Simulation summary

With r2SCAN, we obtain for RhPt (I41/amd, no. 141) a field gradient Vzz (Rh) of 0.77 ×10²¹ V/m² and a field gradient's asymmetry (Rh) of 0.00.
With HSE06, we obtain for C7H9FN2O2 (P-1, no. 2) a theoretical least direct gap of 4.42 eV and a theoretical band gap with spin-orbit coupling of 4.28 eV.
Calculations on NiCuAs (P4/nmm, no. 129) with r2SCAN yield a bulk modulus of 137 GPa.
Calculations on LiTlPbF6 (P312, no. 149) with r2SCAN yield an electron mass (in the ab plane) of 1.1 m_e and an electron mass (along c) of 0.86 m_e.
Calculations on SrEu(CN2)I2 (Cm, no. 8) with r2SCAN yield a mean Bader basin volume (Sr) of 19.8 Å³, a mean Bader basin volume (Eu) of 21.8 Å³, a mean Bader basin volume (C) of 7.3 Å³, a mean Bader basin volume (N) of 18.8 Å³ and a mean Bader basin volume (I) of 56.3 Å³.
With r2SCAN, we obtain for Ba2PdAu3Sn4 (P-4m2, no. 115) a permittivity at 633 nm (ε1) of -4.4 and a permittivity at 633 nm (ε2) of 13.
Calculations on Rb3Ca2F7 (I4/mmm, no. 139) with r2SCAN yield a nearest neighbours (Ca–F) of 2.22 Å and a nearest neighbours (Rb–F) of 2.72 Å.
With r2SCAN, we obtain for SrCa2LaIn4 (R-3m, no. 166) an interband ε2 (0.5 eV) of 43, an interband ε2 (0.75 eV) of 25, an interband ε2 (1 eV) of 18, an interband ε2 (1.25 eV) of 20, an interband ε2 (1.5 eV) of 21 and an interband ε2 (2 eV) of 19.
With r2SCAN, we obtain for Pr2O2Se (P-3m1, no. 164) (remark: 4f levels left out) a gap slope with pressure of 16.5 meV/GPa, a theoretical gap slope with log volume of -1.73 eV, a theoretical least direct gap slope with log volume of -3.32 eV and a hydrostatic bulk modulus of 105 GPa.
Calculations on ErMn6Sn6 (P6/mmm, no. 191) with r2SCAN yield a states at the Fermi level of 0.52 per eV per atom.
With r²SCAN+rVV10, we obtain for CsTlPbS2 (C2/m) a theoretical band gap of 1.3 eV.
With r²SCAN+U, we obtain for SrCrF4 (I4/mcm, no. 140) a gap slope with pressure of 10.2 meV/GPa, a theoretical gap slope with log volume of -0.73 eV, a theoretical least direct gap slope with log volume of 0.22 eV, a log moment slope with log volume of 0.03 and a hydrostatic bulk modulus of 71.2 GPa.